First-principles data

InAl7N8 in Cm, interstitial Cr, an ordered alloy / r2SCAN / dNN(Cr–N) at q = +3 1.99 Å / dNN(Cr–N) at q = 0 2.16 Å
wurtzite AlN in P63mc, interstitial Cr / r2SCAN / dNN(Cr–N) at q = +3 1.94 Å / dNN(Cr–N) at q = +2 2.05 Å / dNN(Cr–N) at q = +1 2.12 Å / dNN(Cr–N) at q = 0 2.15 Å
β-N4Si3, Cr-on-Si substitution (CrSi) / DD-RSH-CAM / dNN(Cr–N) at q = +1 1.78 Å / off-centre displacement of the Cr atom at charge +1 0.04 Å / dNN(Cr–N) at q = 0 1.79 Å / off-centre displacement of the Cr atom at charge 0 0.06 Å / dNN(Cr–N) at q = -1 1.89 Å / off-centre displacement of the Cr atom at charge -1 0.11 Å